Calculated properties

Formula	Space group	Case	Method	Remark	Result
Th2NAsO	P3m1, no. 156	ε_biax = +1.5% in the (0001) plane, all other strains zero	r2SCAN	-	static dielectric constant ε_0 27.0
NaSr2InBr6	R3	-	r2SCAN+D3(BJ)-ATM	-	static dielectric constant ε_0 8.3
InAl2P2N	Imm2, no. 44	-	MN15-L	-	theoretical minimum direct band gap 1.488 eV
LaInS2	P6_3/mmc, no. 194	-	mBEEF	-	m_e* 0.74 m₀
MgInZn2	Cmmm, no. 65	-	PBEsol	-	ν_H 0.365; v_L (polycrystal) 3.616 km/s; aggregate shear-wave velocity V_S 1.667 km/s; θ_D from the mean sound velocity 211.0 K
InSiS3	P-31m	-0.5% biaxial strain in the (0001) plane	vdW-DF3-opt2	without LO-TO splitting	highest-frequency Γ mode without LO–TO splitting 566 1/cm
CaZnIn5	P4/mmm, no. 123	-	r2SCAN	-	volume 25.0 Å³ per atom
Ga2S2Te	I4_1md, no. 109	-0.75% biaxial strain parallel to (110)	LDA	-	theoretical band gap E_g 1.94 eV
Fe3Ge	Pm-3n	-	r2SCAN+rVV10	doubtful: it includes the strain energy of another functional's geometry	E_f -0.09 eV per atom
NaSbSe2	R-3m, no. 166	-	Hartree-Fock	-	volume 27.8 Å³ per atom
Pt2In2B	Immm	-	PET-MAD-S 1.6 (machine-learned potential)	-	Hill shear modulus 46.13 GPa; Young's modulus E in the Hill approximation 125.3 GPa; ν_H 0.359; v_L (polycrystal) 4.064 km/s; aggregate shear-wave velocity V_S 1.908 km/s; θ_D from the mean sound velocity 251.0 K
TiF	R-3m, no. 166	P = 6 GPa	HSE06+D3(BJ)	-	electronic DOS in a window of about ±0.2 eV centered on the Fermi energy 0.212 states/eV per atom; mean Fermi velocity ⟨v_F⟩ 1.453 10⁵ m/s
Zr5Zn	P-62m	-	PBEsol	-	K_0 98 GPa
3R-AgAlO2	-	+0.8% biaxial strain parallel to (0001)	PET-MAD-S 1.6+D3(BJ) (machine-learned potential)	-	elastic strain energy 1.651 meV per atom; direction-averaged in-plane stress σ_ip (positive for tension) 2.970 GPa
BeCdGe2Sb4	I-4	-	HSE06	-	volume 28.2 Å³ per atom
Nb2CrCu	Fm-3m, no. 225	-	LDA	-	electronic DOS in a window of about ±0.2 eV centered on the Fermi energy 0.862 states/eV per atom
Ba2AgO4	I4/mmm, no. 139	-	r2SCAN+D4	-	electronic DOS in a window of about ±0.2 eV centered on the Fermi energy 0.107 states/eV per atom
In2SbS	P4/mmm, no. 123	-	HISS	doubtful: the k-mesh, or the interpolation on it, may be too coarse	wavenumber of the lowest-lying optical phonon at the Brillouin zone centre (negative if imaginary) -90.59 1/cm
TiWMoSi6	Fmm2	-	r2SCAN+SOC	-	electronic DOS in a window of about ±0.2 eV centered on the Fermi energy 0.296 states/eV per atom
ZrNbTiN3	P-3m1	-	MS-PBEl	-	E_f -1.39 eV per atom
TiAuAl	F-43m, no. 216	keeping the HfAuAl lattice	OFR2	-	theoretical band gap E_g 0.70 eV
Ga3BN2P2	P-4m2	on the lattice of Al3BN2P2	sX-LDA	-	theoretical band gap E_g 0.75 eV
LiPd2Cu9	P-3m1, no. 164	-	mBEEF	-	electronic DOS in a window of about ±0.4 eV centered on the Fermi energy 0.301 states/eV per atom; ΔH_mix relative to PdCu3 (Pm-3m) and LiCu3 (Pm-3m) -12.93 meV per atom
InPbI2Br	Cm, no. 8	keeping the InSnI2Br lattice	B1WC	-	theoretical minimum direct band gap 2.278 eV